Computed values

When Ca3Si2O7 (P21/c) is measured, the refractive index is 1.644 (rankinite, at 589 nm, biaxial crystal) and the size of the birefringence is 0.009 (rankinite, single crystal, at 589 nm). r2SCAN shifted to the HSE06 gap gives rankinite (Ca3Si2O7) a n_∞ of 1.65, an electronic contribution to the dielectric constant of 2.73, a refractive index at 589 nm of 1.67, a long-wavelength Δn of 0.013, a birefringence (λ = 589 nm) of 0.013 and an Abbe no. of 63.

r2SCAN meta-GGA predicts that FeCo6Pt12 [R-3, no. 148] has an iron site moment of 3.42 μB and a cobalt site moment of 2.22 μB.

r2SCAN meta-GGA predicts that Zr2V2FeCo [Amm2] has a magnetic moment of 0.00 Bohr magnetons per atom.

r2SCAN meta-GGA gives La2RhAuGa [P21/m, no. 11] a volume-specific absorption cross-section σ_abs/V of a small sphere in H₂O (400–700 nm) of 17 μm²/μm³ and a volume-specific absorption cross-section σ_abs/V of a small sphere in H₂O (700–1350 nm) of 6.1 μm²/μm³.

r2SCAN+rVV10 predicts that GeAsTe3 [P21/m] has a number of electrons in occupied 4p states per As atom of 3.0, an occupied As 4p band center relative to the Fermi level of -4.27 eV, a number of electrons in occupied 5s states per Te atom of 1.8, an occupied Te 5s band center relative to the Fermi level of -11.04 eV, a number of electrons in occupied 5p states per Te atom of 4.1 and an occupied Te 5p band center relative to the Fermi level of -2.67 eV.

r2SCAN meta-GGA gives Zn2GaPN4 [I-4, no. 82] a number of electrons in occupied 3p states per P atom of 1.2, a band center ε_3p − E_VBM of occupied P states of -5.73 eV, a number of electrons in occupied 2p states per N atom of 4.5 and a band center ε_2p − E_VBM of occupied N states of -3.41 eV.

r2SCAN+rVV10 predicts that the 121Sb Mössbauer spectrum of Ca2AuSb [P4/mmm, no. 123] has a Sb Mössbauer isomer shift with respect to InSb of 0.34 mm/s, an electric quadrupole interaction parameter eQV_zz for antimony of -2.69 mm/s, an electric field gradient V_zz at Sb of 6.14 ×10²¹ V/m² and a Sb-site field-gradient asymmetry parameter of 0.00.

r2SCAN meta-GGA gives YThPt6 [P4/mmm, no. 123] a L* (CIELAB colour) of 83, an a* coordinate in CIELAB color space of -5, a b* of 0.00 and a chroma in the CIE L*a*b* colour space of 5.